DFT results

rev-vdW-DF2 predicts that Ru in place of one Mo atom 2.4 Å below the Si-terminated hexagonal MoSi2(10-11) surface has a z(Ru) − z(top atoms of clean surface) of -2.46 Å, a Ru off-centering distance of 0.11 Å, a shortest d(Ru–Si) of 2.46 Å, a QTAIM charge of Ru of -0.72 e and a maximal displacement magnitude among host atoms of 0.23 Å.

r2SCAN gives a Zn atom (bonded to 4 O; 2.97 Å from the defect) at interstitial H (charge -1; as H on metal; nearest metals Ga at 1.5 Å, Zn at 2.3 Å, Ga at 2.5 Å, Ga at 2.9 Å and Zn at 3.0 Å) in amorphous InGaZnO4 (remark: such values missed their lab check; a learned potential made the glass; the structure isn't a minimum in HSE06; usually not the lowest form at this charge) a ⁶⁷Zn quadrupole coupling C_Q (eQV_zz/h) of 15.1 MHz and an EFG asymmetry parameter η of 0.49.

r2SCAN+rVV10 gives one NH3 molecule in low-density SiO₂ glass (guest stationary in the most stable position of one cell, its centre 2.4 Å from the nearest atom of the empty glass, nearest guest–host pair N–Si at 2.03 Å) (remark: the glass is a bond-switching model) a total Bader charge of the molecule of 0.07 e, a largest bond distance within the molecule of 1.023 Å, a greatest distance moved by any atom of the glass of 0.31 Å and a strain energy of the glass network of 1.04 eV.

transition-state theory on r2SCAN+rVV10 predicts that the reaction O-H* + MoOF4 → O-MoOF3* + HF at a full inhibitor layer of (dimethylamino)trimethylsilane (bound by SiMe3(NMe2) + H* → SiC3H9* + C2H7N; 2.7 per nm²) on amorphous Al₂O₃ with 7.2 OH per 100 Å² of surface (lateral cell area 1.11 nm², under 10 Pa of gas) (remark: not checked against measurements; one patch of a glass that a learned potential made; the slab has a lower form; with estimated vibrations) has a log10 of the net rate per site in s⁻¹ at 250 °C, ignoring competing reactions of -2.9, a log10 of the net rate per site in s⁻¹ at 400 °C, ignoring competing reactions of -2.3 and a log10 of the net rate per site in s⁻¹ at 550 °C, ignoring competing reactions of -1.8.